First-principles data

Task: estimate the r2SCAN+D4 result for Hg4BrCl5I2 [Fmm2] (remark: doubtful: it includes the strain energy of another functional's geometry).
Answer: mixing energy relative to Hg2Br3I and Hg2Cl3I in the Pmm2 structure 4.398 meV atom⁻¹

Task: estimate the HSE06+D3(BJ) result for Hg4Br5ClI2 [Fmm2] (remark: doubtful: the cell and its end members may not have kept one structure).
Answer: mixing energy relative to Hg2Br3I and Hg2Cl3I in the Pmm2 structure 0.622 meV atom⁻¹